| Compound | Case | Functional | Remark | Result |
|---|---|---|---|---|
| dissociation of adsorbed MoOBr3 into adsorbed MoOBr2 and Br on Mo(111) | - | r²SCAN+rVV10//rev-vdW-DF2 | the same calculation in rev-vdW-DF2 missed its lab check | activation barrier from the adsorbed reactant 0.02 eV |
| CH3CHCH* → CH2CHCH* + H* on N/Ti-terminated TiN(100) | - | rev-vdW-DF2 | this method missed its lab check | activation barrier from the adsorbed reactant 1.32 eV |
| elementary step SiI3N(CH3)2* → SiI2N(CH3)2* + I* on Si-terminated MoSi2(10-11) (hexagonal phase) | - | RPBE//rev-vdW-DF2 | the surface itself rearranges; the reactant is unbound in this method, so this means little | activation barrier from the adsorbed reactant 0.54 eV |
| Si2Cl6_ad → 2 SiCl3_ad on Co/Si-terminated CoSi(100) | - | RPBE//rev-vdW-DF2 | the reactant is unbound in this method, so this means little | activation barrier from the adsorbed reactant 0.46 eV |
| the reaction cyclo[C(CCH2)CHCHCHCH]* → cyclo[C(C)CHCHCHCH]* + CH2* on Ni-terminated δ-Ni2Si(100) (axes b < a < c) | - | RPBE//rev-vdW-DF2 | - | activation barrier from the adsorbed reactant 1.41 eV; energy of the transition state relative to the gas-phase reactant 0.05 eV |
| reaction Ru(acac)* → Ru(CH3C(O)CHC(CH2)O)* + H* on Ru(0001) | acac: acetylacetonate | RPBE//rev-vdW-DF2 | - | activation barrier from the adsorbed reactant 1.06 eV |
| PO* → O* + P* on Al/Rh-terminated RhAl(110) | - | optB88-vdW//rev-vdW-DF2 | the same calculation in rev-vdW-DF2 missed its lab check | activation barrier from the adsorbed reactant 0.56 eV |
| the reaction SiH3F* → SiH3* + F* on Si-terminated C54-TiSi2(111) | - | r²SCAN+rVV10//rev-vdW-DF2 | the same calculation in rev-vdW-DF2 missed its lab check; the saddle has no imaginary mode on a rigid slab | activation barrier from the adsorbed reactant 0.59 eV; energy of the transition state relative to the gas-phase reactant 0.09 eV |